Simulation summary

| Formula | Case | Functional | Remark | Separation between the attacked Ge and the departing Ge [Å] | Ge(attacked)–Cl(molecule) distance [Å] | d(Cl_molecule–H_transferred) [Å] | Interatomic distance between the departing Ge and the migrating H [Å] |
|---|---|---|---|---|---|---|---|
| glassy GeSe | reaction Ge-Ge + HCl → Ge-Cl + H-Ge of one molecule with one Ge-Ge bond, at one 2.52 Å bond picked as typical, with the attacked Ge bonded to 4 Ge, and the leaving Ge to 2 Se and 2 Ge at angles of 85°, 114° and 120° to the bond, in the product | r2SCAN+rVV10 | a learned potential made the glass; other bonds change too | 3.68 | 2.24 | 2.53 | 1.55 |